DFT results

A (110) slab of NiAl4 in I4/mmm, no. 139 (7.8 Å film) was studied in optB86b-vdW (remark: doubtful), where its density of states within about 0.2 eV of the Fermi level equals 0.570 states/eV per atom.

Within r2SCAN+SOC, InGa4As4Sb in Imm2, no. 44 (remark: doubtful: it includes the strain energy of another functional's geometry) is found to have an energy of formation of -0.4 eV per atom.

A neutral missing In atom (v_In) (site 3 of 3) in Y3In3Ga2N8 in Pm, no. 6 (32-atom cell, from the pure elements) was studied in OFR2 (remark: doubtful: it includes the strain energy of another functional's geometry), where its defect formation energy equals 6.0 eV.

The (001) surface of V4AlSe8 in F-43m (15.1 Å film) was studied in r2SCAN, where its largest spin moment on one atom equals 1.868 μB.

Within r2SCAN, Zr2Pt2AlBi in Fdd2, no. 43 is found to have a calculated widest gap near the Fermi level of 1.098 eV and a calculated gap between filled and empty levels of 1.098 eV.

A (100) slab of CaBiS2Cl in C2/m, no. 12 (19.7 Å film) was studied in BEEF-vdW, where its electron affinity equals 4.3 eV.

Within mBEEF, a (010) slab of KAuCl2 in C2/m, no. 12 (14.8 Å film) is found to have an ionization potential of 6.4 eV.

Within HSE03, a (10-11) slab of Ta7Ir6 in R-3m, no. 166 (8.9 Å film) is found to have a calculated band gap of 0.0 eV.

Within r2SCAN+D3(BJ)-ATM+SOC, a (11-20) slab of LiBa2AgP2 in P-6m2, no. 187 (6.7 Å film) is found to have an ionization potential of 2.9 eV.

ordered K0.5Na0.5C in Pnma, no. 62 was studied in PBEsol, where its bulk modulus equals 28 GPa.

Within PBEsol+DMFT, Mg2TiGa in P4/mmm, no. 123 is found to have a largest lasting moment of a d shell in the paramagnet of 0.511 μB and a largest instantaneous moment of a d shell of 1.811 μB.

A Sn-for-Si substitution (Sn_Si) (next to 6 Pt and 3 Ti) in Ti3Pt4Si4 in C2/m, no. 12 (1 in 12) was studied in r2SCAN, where its substitution energy equals 1.7 eV.